[PBEsol on r²SCAN geometries] W(001)/o-Hf₀.₅Zr₀.₅O₂/W(001) capacitor with an excess of 6.0 O/nm², model's only W atom bonded to seven W and one O in the electrode in a stack (remark: atoms' shifts narrowly missed their lab check; one small model of the interface; the stack has a lower, rebuilt form): W 4f initial-state BE shift from the mean line within the electrode = 0.45 eV
[PBEsol on r²SCAN geometries] pair of W(110) electrodes separated by amorphous HfO₂, model's only W atom bonded to ten W and two Hf in the electrode in a stack (remark: atoms' shifts narrowly missed their lab check; one small model of the interface; the stack has a lower, rebuilt form): W 4f initial-state BE shift from the mean line within the electrode = -0.29 eV